Computed values

Li2Sr2Si5O13 (P-1)
functional: Boltzmann equation in r2SCAN
proportion of κ_L due to wave-like phonon tunnelling at 300 K (Boltzmann equation, r2SCAN): 40.00 %
average frequency-normalised phonon linewidth at 300 K (Boltzmann transport, r2SCAN): 4.30 %
r²SCAN-calculated mean κ_ph at 300 K: 1.74 W/(m·K)

Mn1 Pd2 (Pnma)
functional: r²SCAN
ratio of the two largest principal plasma energies (smaller/larger): 0.78
α_sol (flat surface): 38 %
visible light transmittance of a film 10 nm thick: 19 %
Q_LSP (−ε′/ε″) at 300 nm: 0.653
reflectance R at λ = 300 nm: 57 %
ΔR between polarizations at 300 nm: 6 points

B2 YAu
functional: r²SCAN
bulk elastic modulus: 95 GPa

C2 S1 Zr3 (P63/mmc)
functional: isotropic Eliashberg theory in r2SCAN
T_c from the isotropic Eliashberg equations using r2SCAN with any SOC correction applied: 0.0 K

Ba1 Ge1 Mg1 (P4/nmm)
functional: r²SCAN
net magnetization: 0.0 Bohr magnetons per atom

Al1 Pu2 Si2 (Immm), (011) slab
functional: r²SCAN
work function Φ: 3.2 eV

Ag1 Au1 Te4 (P2/c)
functional: r2SCAN+rVV10
bandwidth of hyperbolic dispersion: 0.00 eV
C* value in CIELAB colour space: 5
lightness index L*: 79.4
a*: -3
colour coordinate b*: 4
α_sol (flat surface): 45 %

gamma-TeO2 (P212121)
functional: Meep, on r2SCAN with the gap of HSE06
flat-lens zone efficiency at λ = 532 nm: 33.6 %

Mg2HgTe3 (Imm2), (132) surface
functional: r2SCAN+rVV10
surface energy: 0.4 J/m²

Al2 As2 O7 Sr1 (R32)
functional: HSE06
total (electronic + ionic) dielectric constant: 7

Hf2 Ir3 V1 (R-3m)
functional: r²SCAN
calculated density: 16.71 g/cm^3
formation energy ΔE_cp relative to the most competing phases: 37 meV per atom
atomization energy per atom: 7.33 eV/atom
N(E_F): 0.78 per eV per atom

β-Nb2N (P-31m)
functional: r²SCAN
calculated density: 8.21 g/cm^3
formation energy ΔE_cp relative to the most competing phases: -149 meV per atom
atomization energy per atom: 6.94 eV/atom
N(E_F): 0.37 per eV per atom
experiment: Nb2N (hexagonal close-packed, P63/mmc): density = 8.31 g/cm³

monocalcium gallate (P21), (011) slab
functional: r2SCAN+rVV10
surface energy: 1.2 J/m²

O4 Sn1 Ti1 (Cmmm)
functional: DD-RSH-CAM with spin-orbit coupling
calculated excess of the smallest direct bandgap over the fundamental bandgap at the DD-RSH-CAM level: 0.00 eV

trigonal lanthanum scandium borate
functional: HSE06
HSE06 lattice thermal conductivity in the a direction at 300 K from the phonon BTE: 3.41 W/(m·K)
phononic thermal conductivity κ_ph parallel to the crystallographic b axis at 300 K from the BTE at the HSE06 level: 3.41 W/(m·K)
component of the lattice thermal conductivity tensor along c at 300 K (DFT-HSE06, BTE): 3.23 W/(m·K)
phonon mean-free-path at a normalised accumulated thermal conductivity of 0.5 at 300 K (Peierls–Boltzmann equation, HSE06): 6.8 nm
orientation-averaged phonon thermal conductivity at 300 K excluding phonon-isotope scattering (BTE with the HSE06 hybrid functional): 3.40 W/(m·K)
four-phonon scattering rate normalized to the total rate for heat-carrying phonons at 300 K (BTE at the HSE06 level): 22.5 %
experiment: LaSc3(BO3)4 (phase not stated): thermal conductivity = 3.52 W/(m K) (undoped host)

Sc7V9O24 (P1)
functional: r2SCAN+rVV10
calculated density: 4.41 g/cm^3
formation energy ΔE_cp relative to the most competing phases: 32 meV per atom
atomization energy per atom: 6.76 eV/atom